First-principles data

formula  space group  system  functional  remark  result
CaHfCu4Al2  No. 187  neutral hafnium vacancy, 32-atom cell, from the pure elements  HSE  doubtful: it includes the strain energy of another functional's geometry  formation energy 2.17 eV
LiFePb2O6  -  (010) film, about 8 Å thick (on the ordered crystal's own axes), with Zr for the outermost Pb  GGA-PBEsol  -  work function 5.00 eV
WPt6Ag  No. 123  neutral platinum vacancy (next to 8 Pt and 4 W), 32-atom cell  HSE12s  -  density of states within about 0.4 eV of the Fermi level 0.478 states/eV per atom
Ga3BAs4  No. 1  substitutional mercury on the boron site, 1 in 4  r²SCAN  -  lattice constant a 3.905 Å; lattice constant b 6.755 Å; lattice constant c 6.760 Å; mean distance from the doped site to its 4 nearest neighbours 2.602 Å; change in volume per atom 3.761 %
HoOH (110)  No. 216  3.7 Å film  HISS  -  electron affinity 1.24 eV
YRh4Ga6  No. 187  substitutional palladium on the rhodium site (9-fold site), 1 in 12  r²SCAN  -  density of states within about 0.4 eV of the Fermi level 0.367 states/eV per atom
TaNbMo2  Cmm2  (100) surface, 9.5 Å film  GGA-PBEsol  -  surface energy 3.37 J/m²
SrZn5  No. 191  substitutional zirconium on the strontium site, 1 in 6  r2SCAN+D3(BJ)  -  substitution energy 0.43 eV
LaCu2BiO2Te2  No. 99  substitutional tin on the bismuth site, 1 in 4  r²SCAN  -  substitution energy -0.38 eV
IrPTe  No. 31  -  r²SCAN  -  hole mass (harmonic mean over directions) 0.270 m_e
FePd2Mn3Ni9  No. 44  -  GGA-PBEsol  -  mean distance from Pd to its 12 nearest neighbours 2.565 Å
Zr2N (001)  No. 141  7.1 Å film  MS1  doubtful: it includes the strain energy of another functional's geometry  surface energy 1.71 J/m²
Ba4Bi2O  P21/m  neutral H interstitial, 28-atom cell, from the pure elements  r2SCAN+D3(BJ)  -  formation energy 0.48 eV
In2Si2Te5S  -  sheet  GGA-PBEsol  doubtful  electron affinity 4.48 eV
Li2CaI4  C2/m  (110) surface, 8.6 Å film  HSE  -  electron affinity 2.23 eV
Cu2Sn3  -  (0001) film, about 13 Å thick, with Al for the outermost Sn  LDA  doubtful  density of states within about 0.2 eV of the Fermi level 0.523 states/eV per atom
Sc3NiZn2  P4/mmm  (101) surface, 12.3 Å film  HSE  -  density of states within about 0.2 eV of the Fermi level 0.501 states/eV per atom
ZrAu2Ga (110)  No. 225  7.0 Å film  HSE  -  work function 4.37 eV
In5Al2NP6  No. 1  -  HSE  -  theoretical widest gap near the Fermi level 1.040 eV; theoretical gap between filled and empty levels 1.040 eV
Ba2LaFeO6  No. 225  substitutional scandium on the lanthanum site, 1 in 4  r²SCAN  -  net spin moment of the cell 12 μB; largest spin moment on one atom 2.641 μB
Y2RhAl8  No. 123  -  optPBE-vdW  doubtful: it includes the strain energy of another functional's geometry  formation energy -0.57 eV per atom
Ni10Ag2ZnSb3  No. 99  middle pair  r²SCAN  -  density of states within about 0.4 eV of the Fermi level 0.632 states/eV per atom; interaction energy of the pair (negative for attraction) -1.006 eV
Ta5Mo  No. 12  substitutional scandium on the tantalum site (site 3 of 3), 1 in 20  r²SCAN  -  substitution energy 0.80 eV
TiTa2W4  No. 12  -  r²SCAN  -  theoretical band gap 0.00 eV